- NaLi₅Sn₄ [R3m, rhombohedral]: HSE06 with spin–orbit coupling intrinsic c-axis thermopower at 300 K -5 μV K⁻¹, intrinsic c-axis thermopower at 600 K -3 μV K⁻¹, intrinsic c-axis thermopower at 900 K 2 μV K⁻¹
- Zn₂TiON₂ [Cmc2₁, orthorhombic]: r2SCAN hole polaron effective mass 2.6 m_0
- MgZr₂Pt [P4mm, tetragonal]: r2SCAN electric field gradient Vzz at Pt -16.0 ×10²¹ V/m², Pt quadrupolar asymmetry parameter ηQ 0.00
- TbTaO4 [C2/c], Co on Ta's site, in the growth that favours it most: r2SCAN with HSE06 band edges midgap formation energy 0.79 eV
- K₂Cu₂GeS₄ [P2/c, monoclinic]: r2SCAN with spin–orbit coupling intrinsic Seebeck coefficient along the least conductive principal axis at 900 K -265 μV K⁻¹
- Sc3Co8Al [R3m]: r2SCAN with spin–orbit coupling Al orbital moment for magnetization along the c axis -0.004 μB, m_orb(Al) for M ∥ a -0.004 μB
- fergusonite LaNbO₄ [C2/c, monoclinic], niobium-site titanium, at the defect's most favorable μ limit: r2SCAN with HSE06 band edges midgap formation energy 0.21 eV
- orthorhombic Ba₂YbCu₃O₇: r2SCAN formation enthalpy with spin-orbit coupling -1.986 eV atom⁻¹, density of states at the Fermi energy including spin-orbit interaction 0.20 per eV per atom
- Mn₃PS₈ [R-3m, rhombohedral]: r2SCAN with spin–orbit coupling Mn orbital moment for magnetization along the c axis 0.007 μB, m_orb(Mn) for M ∥ a 0.004 μB
- Rb₂Hg₂IrO₆ [P-1, triclinic], 193Ir Mössbauer spectrum: r2SCAN iridium quadrupole splitting Δ -6.57 mm/s, electric field gradient Vzz at Ir -42.5 ×10²¹ V/m², Ir quadrupolar asymmetry parameter ηQ 0.10
- MnH₂Cl₄ [C2/m, monoclinic]: r2SCAN with spin–orbit coupling magneto-crystalline anisotropy energy density K_MCA 0.044 MJ/m³, magnetic anisotropy ΔE 0.038 meV per magnetic atom
- Ca₃Au₂Bi₂ [Cmmm, orthorhombic], 197Au Mössbauer spectrum: r2SCAN+rVV10 gold quadrupole splitting Δ 3.77 mm/s, electric field gradient Vzz at Au 35.2 ×10²¹ V/m², Au quadrupolar asymmetry parameter ηQ 0.27
- tetragonal TaP(001)/orthorhombic Sb₂Se₃(100) junction: r2SCAN+rVV10 (remark: this method failed a lab check: work of separation) work of separation (WoS) 1.20 J m⁻²
- BaBi₂O₅ [Cmcm, orthorhombic], holes: r2SCAN with spin–orbit coupling (remark: The undoped crystal's own electrons and holes change the coefficient by 10 μV/K or more up to 10²⁰ per cm³ at 300 K, up to 10²¹ at 600 K and up to 10²¹ at 900 K, and the second set's often at heavier doping and lower temperature too. Those values, of which some even have their sign reversed, hang on the overlap, and on giving electrons and holes the same relaxation time. r2SCAN can close a real gap. HSE06 gives these bands no gap) S (900 K, doping 1e+18 cm⁻³) -8 μV K⁻¹, S (900 K, doping 1e+19 cm⁻³) -6 μV K⁻¹
- Ba₅Sn₂Bi [I4/mcm, tetragonal]: r2SCAN theoretical energy band gap 0.20 eV
- TlFe₂SnCl₈ [P1, triclinic]: HSE06 theoretical energy band gap 2.12 eV
- calcite-type ScBO3 [R-3c], interstitial B: r2SCAN with HSE06 band edges number of unpaired electrons (q = +3) 0.00, number of unpaired electrons (q = +1) 0.00, number of unpaired electrons (q = -1) 0.00
- ZnMn₃O₁₀ [P1, triclinic]: r2SCAN+U+rVV10 electron effective mass parallel to the layers 8.4 m_0, electron effective mass mn* (density of states) 4.5 m_0, Nc at 300 K 2.4e+20 cm^-3, separation between the lowest conduction band and the next one of the same spin 0.22 eV, absolute energy difference between the majority- and minority-spin conduction band edges 0.33 eV, hole density-of-states effective mass 15 m_0
- MnFeGe [Pnma]: r2SCAN with spin–orbit coupling Mn orbital moment for magnetization along the b axis 0.025 μB, Fe orbital moment for magnetization along the b axis 0.058 μB, Mn orbital moment for magnetization along the c axis 0.019 μB, Fe orbital moment for magnetization along the c axis 0.052 μB
- LaPtAuSn2 [P21/m], 197Au Mössbauer spectrum: r2SCAN gold quadrupole splitting Δ -1.41 mm/s, electric field gradient Vzz at Au -13.3 ×10²¹ V/m², Au quadrupolar asymmetry parameter ηQ 0.11
- W₂MoSe₄S₂ [P3m1, trigonal]: r2SCAN with spin–orbit coupling spin-orbit-induced spin splitting in the valence band 480 meV
- InAl₃P₄ [P-43m, cubic], indium-site nickel: r2SCAN with HSE06 band edges E(0/−) - E_VBM 1.10 eV, E_CBM - E(0/−) 1.31 eV, E(−/2−) - E_VBM 2.07 eV, E_CBM - E(−/2−) 0.34 eV
- Lu₂Ir₂O₇ [Fd-3m, cubic]: r2SCAN density of states at the Fermi energy including spin-orbit interaction 0.29 per eV per atom
- Mg₂TiO₄ [Pbam, orthorhombic]: r2SCAN shifted to the HSE06 gap E_onset (direct absorption, α = 10/μm) 5.29 eV